First-principles data

Q: What does MS-B86bl give for LaPd2Pt2Ag (space group Imm2) (on the lattice of SrPd2Pt2Ag)?
A: The D(E) averaged from about 0.2 eV below to about 0.2 eV above E_F is 0.740 states/eV per atom.

Q: What does DFT-LDA give for AlMo2Rh (space group Cmmm, #65) (on the lattice of Mo2IrRh)?
A: The D(E) averaged from about 0.2 eV below to about 0.2 eV above E_F is 0.765 states/eV per atom and the mean Fermi speed is 3.722 10⁵ m/s.